DFT results

r2SCAN+U predicts that a (101)-oriented surface of SrV3O7 (space group Pmmn) has a surface energy σ of 0.73 J/m².
r2SCAN+rVV10 predicts that a (111)-oriented surface of Sc3Ir5Si2 (space group P4/mbm) has a surface energy σ of 2.44 J/m².
DFT-r2SCAN predicts that a (130)-oriented surface of Zr3NiN (space group Cmcm) (spin polarization neglected) has a surface energy σ of 1.87 J/m².
r2SCAN+rVV10 predicts that a (10-12)-oriented surface of PdBi (space group P63/mmc) has a surface energy σ of 0.98 J/m².
DFT-r2SCAN predicts that a (221)-oriented surface of Ni2AuAl (space group P4/mmm) (spin polarization neglected) has a surface energy σ of 1.87 J/m².
r2SCAN+rVV10 predicts that a (1-10)-oriented surface of Sb7(AsF6)F34 (space group P-1) has a surface energy σ of 0.15 J/m².
DFT-r2SCAN gives a (114)-oriented surface of HfNb2Re (space group Immm) a surface energy σ of 2.65 J/m².
DFT-r2SCAN predicts that a (11-20)-oriented surface of TaMn3 (space group P3m1) has a surface energy σ of 2.22 J/m².